Simulation summary

Formula & System & Method & Remark & Result \\
\hline
atomic S on the Ti(0001) surface & 1.9 S atoms/nm², most stable site & rev-vdW-DF2 & this method missed its lab check on pure metals; magnetic, but relaxed without spin & formation energy of adsorbed S from H$_{2}$S(g) with H$_{2}$(g) as by-product (negative means exothermic) -3.46 eV \\
one H2 molecule on free-standing graphene with a ten-atom hole (two fused rings) whose 8 rim atoms each carry one H & - & RPBE-D3(0) on r2SCAN+rVV10 geometries & r2SCAN+rVV10 missed its lab check on the few such cases measured & ΔE$_{ads}$ in the physisorption well (negative when bound) -0.086 eV \\